Compound & Case & Method & Ir–C distance in the transition state, breaking bond [Å] & ν$_{imag}$ of the transition state (magnitude, slab frozen) [cm^-1] & q$_{Bader}$(ads) at the TS [e] & ΔE$_{ZPE}$‡ for the forward reaction [eV] \\
\hline
Ir(hfac)(CO)$_{2}$* → Ir(hfac)(CO)* + CO* on Ir(211) at 4.4 Al per nm² precoverage & 1.82 nm² cell, hfac: hexafluoroacetylacetonate & rev-vdW-DF2 & 3.05 & 160 & -2.34 & -0.03 \\